Calculated properties

Li₃O₁₂Ta₃Te (P1, no. 1) by r2SCAN → formation enthalpy -2.54 eV/atom
alpha-Al₂B₂O₇Rb₂ by r2SCAN → hole effective mass at 11° from the normal to the bc plane 22 mₑ
CaLaMnNbO6 (Pc) by r2SCAN+U → hole effective mass at 10° from the normal to the bc plane 5.2 mₑ
Li₃Nb₄O₁₂V (P1, no. 1) by r2SCAN+U → magnetic moment 0.10 μB per atom
Al₂CuRh₄Sc (P4/mmm, no. 123) by r2SCAN (remark: metallic, and in good metals electrons carry most of the heat) → K/μ 2.14, longitudinal speed of sound 6.06 km/s, shear sound velocity 3.25 km/s, average elastic wave velocity v_m 3.63 km/s, Debye temp. 450 K, theoretical minimum κ_L 1.2 W/m-K
Pt3Al (I4/mcm) by r2SCAN → reflectivity at 450 nm 64 %, reflectivity at 550 nm 60 %, reflectivity at 633 nm 55 %, reflectivity at 650 nm 54 %
AcAlIO₆ (P312, no. 149) by r2SCAN → magnetic moment 0.11 μB per atom
AcInO₈P₂ (P3̄, no. 147) by r2SCAN → formation energy relative to the convex hull 30 meV per atom, cohesive energy 5.71 eV/atom, crystallographic density D_x 5.51 g/cc, SOC-corrected formation energy -2.759 eV/atom